{"compound": "N₄RuW₃", "space_group": "P3̄m1", "method": "r²SCAN", "density of states within about 0.2 eV of the Fermi level [states/eV per atom]": 0.542}
{"compound": "S₆W₂Zr", "space_group": "C2/m", "method": "r²SCAN+D3(BJ)", "density of states within about 0.2 eV of the Fermi level [states/eV per atom]": 0.276}
{"compound": "Cu₂HfZr", "space_group": "P4mm", "method": "LAK", "density of states within about 0.2 eV of the Fermi level [states/eV per atom]": 0.550, "mean Fermi velocity [10⁵ m/s]": 4.473}
{"compound": "GePd₃PtSi₃", "space_group": "P4mm", "method": "r²SCAN+SOC", "density of states within about 0.2 eV of the Fermi level [states/eV per atom]": 0.329}
{"compound": "Al₂AsBi₃Ga₂", "space_group": "P3m1", "system": "in the unit cell of Ga₂Al₂AsSb₃", "method": "HSE06", "density of states within about 0.2 eV of the Fermi level [states/eV per atom]": 0.034}
{"compound": "BaLaP₂Pd₂", "space_group": "P3̄m1", "system": "pressure: 6 GPa", "method": "optB86b-vdW", "density of states within about 0.2 eV of the Fermi level [states/eV per atom]": 0.271}
{"compound": "FeB-type HfSi", "system": "under biaxial strain of +1% in the (100) plane", "method": "HSE12s", "density of states within about 0.2 eV of the Fermi level [states/eV per atom]": 0.180, "energy relative to the unstrained cell [meV/atom]": 3.201, "mean in-plane stress, positive in tension [GPa]": 2.938}
{"compound": "NiCu2Sn2", "space_group": "P-6m2", "method": "PBEsol+SOC", "density of states within about 0.2 eV of the Fermi level [states/eV per atom]": 0.274}